- Ag2 Ba4 Pd1 (C2/m): DFT-r2SCAN C44 14.0 GPa, C55 11.3 GPa, C66 11.2 GPa, C15 -1.7 GPa, C25 0.9 GPa, C35 -1.3 GPa
- Fe1 H4 K1 O14 P4 (P-1): r²SCAN+U+rVV10 C45 -13.4 GPa, C46 8.5 GPa, C56 7.8 GPa